Computed values

Task: estimate the r2SCAN-D4/SMD//B3LYP-D4 result for aqueous acid (H₃O⁺) hydrolysis of the Ge-H bond in GeH₂(SiH₃)-H as a cluster model of SiGe (reactants plus 3 explicit H2O, etchant conc. 1 M, direct non-adduct route) (remark: this method missed its lab check; the change with temperature is unreliable; ωB97M-V's barriers for Ge and SiGe are far above those from measured etch rates).
Answer: log10 of the Eyring rate per bond in s⁻¹ (80 °C, 1 mol/L of etchant) -8.6 and log10 of the Eyring rate per bond in s⁻¹ (160 °C, 1 mol/L of etchant) -6.2